the gas-phase reaction BiMe2F → BiMe2 + F by PBE0-D3(BJ) -> interatomic distance from bismuth to the fluorine atom of the leaving ligand in the reactant 2.032 Å, overall Wiberg-Mayer bond order between the leaving ligand and the rest of the complex 0.59, reciprocal of the compliance constant of the bond that breaks 296 N/m, sum of Bader atomic charges over the leaving ligand in the reactant -0.72 e, electronic dissociation energy to unrelaxed fragments 425 kJ mol⁻¹
gas-phase reaction BiF3 → BiF2 + F by PBE0-D3(BJ) -> interatomic distance from bismuth to the fluorine atom of the leaving ligand in the reactant 1.986 Å, overall Wiberg-Mayer bond order between the leaving ligand and the rest of the complex 0.65, reciprocal of the compliance constant of the bond that breaks 351 N/m, sum of Bader atomic charges over the leaving ligand in the reactant -0.69 e, electronic dissociation energy to unrelaxed fragments 447 kJ mol⁻¹